First-principles data

r2SCAN, with a core hole run on thallium palladium selenide Tl2Pd5Se6 in R-3m, #166, element: Pd finished: mean Pd 3d5/2 binding energy with a core hole = 336.34 eV, range of the Pd 3d5/2 binding energies over the sites = 1.18 eV
r2SCAN, with a core hole run on potassium palladium selenide KPd2Se3 in P-3m1, #164, element: Pd finished: mean Pd 3d5/2 binding energy with a core hole = 336.32 eV, range of the Pd 3d5/2 binding energies over the sites = 0.94 eV